Calculated properties

When a Sn-for-Al substitution (SnAl) (site 2 of 4) in Al<sub>4</sub>Se<sub>3</sub>S (P3m1) (site fraction 1/16) is calculated with MACE-MPA-0+D3(BJ) (machine-learned potential), the substitution energy is 0.58 eV.

We ran PBE on a neutral S monovacancy (VS) (site 1 of 2) in Sr<sub>2</sub>SeS (P4/nmm) (pure-element reservoirs, 32-atom supercell) and found that its defect formation energy is 4.69 eV.

We ran PBE+D3(BJ) on a sheet of MoTe2 (P21/m) (1 layer) and found that its formation energy is -0.12 eV atom⁻¹.

When the (100) facet of potassium tetrachloroaurate(III) (KAuCl4) (I4/mcm) (film thickness 3.5 Å) is calculated with LDA, the specific surface energy is 0.18 J/m².

We ran PBE+D3(BJ) on an isolated sheet of MoSeTe (P-3m1) (2-layer stack) and found that its mean nearest-neighbour (NN) spacing is 2.598 angstrom, its out-of-plane distance between the outermost atoms is 9.996 angstrom and its average spacing between adjacent layers is 6.415 angstrom.

When a neutral N monovacancy (VN) in HfZrCN (P3m1) (supercell size: 36 atoms) is calculated with LDA, the electronic density of states near the Fermi level (within about 0.4 eV) is 0.303 states/eV per atom.

When a neutral Ba monovacancy (VBa) (site 1 of 2) in Ba<sub>3</sub>ZrHf<sub>2</sub>O<sub>9</sub> (P4/mmm) (supercell size: 30 atoms) is calculated with PBEsol, the mean radial shift ⟨Δr⟩ of the defect's first neighbours (negative if inward) is 0.072 angstrom and the largest displacement magnitude among host-lattice atoms is 0.111 angstrom.

When the (10-10) surface of LuF3 (P-3m1) (13.4 Å film) is calculated with PET-OMat-S (machine-learned potential), the specific surface energy is 0.33 J/m².